DFT results

We ran DFT-PBEsol on Ga$_{2}$AlP$_{2}$As (I$\bar{4}$m2) (remark: without LO-TO splitting) and found that its highest-frequency Γ mode without LO–TO splitting is 429 cm⁻¹.